Calculated properties

O vacancy near the interface of SiO2 on polar 4H-SiC surfaces, 3.5 Å into the amorphous SiO2 from interface 1, the Si face, (0001), of 4H-SiC against SiO2, total charge 0, reaction: Si-Si + a free H atom → Si• + H-Si, or a bridge of H / r²SCAN+rVV10 (remark: one path at one site in one model; not checked against measurements) / transition-state energy with respect to the separated neutral site and free H atom: 0.16 eV